First-principles data

At the r2SCAN shifted to the HSE06 gap level, Ge7Si9 in P1 shows a computed absorption onset energy minus bandgap of 1.18 eV, a direct absorption edge (α = 10 μm⁻¹) of 2.74 eV, an absorption coefficient at 589 nm from direct transitions of 0.30 per μm and a η_max of an ideal 0.5 μm thick solar cell (direct transitions only) of 7.9 %. At the r2SCAN level, AsCe₂NO in No. 156 shows a Ce–N nearest-neighbor distance of 2.26 Å, a Ce–O nearest-neighbor distance of 2.34 Å and a Ce–As nearest-neighbor distance of 3.01 Å. At the r2SCAN level, O₆PdSbSr in No. 149 shows a per-atom electron population of the occupied O(2p) states of 4.9 and a band center ε_2p − E_F of occupied O states of -2.40 eV. According to r2SCAN, CaCoLa₂Mg in No. 123 has a mean atomic volume of 30.3 Å³ per atom. According to r2SCAN, Fe₂V₃W in No. 123 has a per-atom electron population of the occupied V(3d) states of 3.9, a band center ε_3d − E_F of occupied V states of -2.10 eV, a per-atom electron population of the occupied W(5d) states of 5.1, a band center ε_5d − E_F of occupied W states of -2.54 eV, a per-atom electron population of the occupied Fe(3d) states of 6.7 and a band center ε_3d − E_F of occupied Fe states of -2.93 eV. According to r2SCAN, AuInNi₂ in No. 225 has a single-crystal elastic constant C11 of 162 GPa, a single-crystal elastic constant C12 of 165 GPa and a single-crystal elastic constant C44 of 90.9 GPa. At the HSE06 level, Co₂O₆PaRb₂ in No. 8 shows a computed direct band gap of 2.84 eV and a computed band gap with SOC of 2.20 eV. According to r2SCAN+rVV10, the Mössbauer signal from 121Sb nuclei in NiSb₄Y₂ in No. 115 has an average Mössbauer isomer shift (IS) referenced to InSb of -0.03 mm/s. According to r2SCAN+rVV10, BaOs2F12 in P-1 has a V_zz(Ba) of 4.04 ×10²¹ V/m², an electric field gradient asymmetry η at the barium nucleus of 0.54, a magnitude of C_Q(Ba) of 23.1 MHz and a maximum barium nuclear quadrupole resonance (NQR) frequency of 12.1 MHz. At the r2SCAN level, F₆PdSrZn in No. 149 shows a V_zz(Sr) of -1.85 ×10²¹ V/m², an electric field gradient asymmetry η at the strontium nucleus of 0.00, a magnitude of C_Q(Sr) of 13.6 MHz, a maximum strontium nuclear quadrupole resonance (NQR) frequency of 2.27 MHz, a V_zz(Zn) of 0.59 ×10²¹ V/m² and an electric field gradient asymmetry η at the zinc nucleus of 0.00. According to HSE06, CsYMgCl6 in P312 has a computed direct band gap of 6.72 eV and a computed band gap with SOC of 6.67 eV. According to r2SCAN, Ag₂Ca₂Sn in No. 15 has a density of states at the Fermi level of 0.24 per eV per atom. According to r2SCAN, InLaY₂ in No. 71 has a per-atom electron population of the occupied In(5s) states of 1.2, a band center ε_5s − E_F of occupied In states of -5.55 eV, a per-atom electron population of the occupied In(5p) states of 2.2 and a band center ε_5p − E_F of occupied In states of -1.64 eV. At the r2SCAN+U+rVV10 level, F₁₁OV₃ in No. 2 shows a magnetic moment per atom of 0.00 μB per atom. At the r2SCAN+rVV10 level, BSe₃Te₄Y₈ in No. 166 shows a shear modulus of elasticity of 45.7 GPa, an E of 114 GPa, a negative ratio of transverse to axial strain of 0.24, a mass density of 5.90 g/cm3, a bulk modulus of 73.5 GPa and an A^U of 0.79. According to r2SCAN, NiCu3Ga2 in C2/m has a per-atom electron population of the occupied Ga(4p) states of 2.5 and a band center ε_4p − E_F of occupied Ga states of -4.51 eV.